## Mg2Cd3Se2Te3 in I-4m2
r2SCAN+D4 results
CBM effective mass: 0.16 m0

## MgSc4Zr in P4/mmm, Nb_Sc (next to 8 Sc and 4 Zr), 1/16 substitution
rev-vdW-DF2 results
remark: doubtful: it includes the strain energy of another functional's geometry
substitution energy E_sub: 0.3 eV

## Ag3HfNaS4 in P-43m, Va_Na^×, supercell of 36 atoms
HSE06 results
computed width of the largest electronic gap close to EF: 2.471 eV
computed energy of the lowest unoccupied state relative to the highest occupied state: 0.000 eV

## Ag8Sb in I4/mmm, (100) surface, 13.0 Å film
r2SCAN results
surface energy σ: 1.0 J/m2

## Ta5As2P3 in P-6m2, S substituting for P (site 2 of 2), 1 in 9
GAM results
remark: doubtful: it includes the strain energy of another functional's geometry
substitution energy E_sub: 0.6 eV

## Zr2AgAl in I4/mmm
PBEsol results
E_f: -0.3 eV per atom

## GaAl5As5Sb in P3m1, Se substituting for Sb, 1 in 4
PET-MAD-S 1.6 (machine-learned potential) results
substitution energy E_sub: -1.3 eV

## Cu3Au-type Ir3Ti, Mn_Ir, 1/24 substitution
r2SCAN results
substitution energy E_sub: 0.3 eV

## V6WO12 in R-3, (11-20) surface, 8.9 Å film
PBEsol results
WF: 3.8 eV

## Sc5CoNi4 in P4/mmm, (110) surface, 4.4 Å film
PBEsol results
surface energy σ: 1.4 J/m2

## Sn3Ge2Si2 in P1
HSE06 results
computed energy of the lowest unoccupied state relative to the highest occupied state: 0.120 eV

## Cs3H3KNa2P3 in R3
r2SCAN results
reciprocal of the direction-averaged inverse hole effective mass: 1.512 m0
alloy formation enthalpy from the P3m1 parent compounds CsNaPH and CsKPH: 0.278 meV atom⁻¹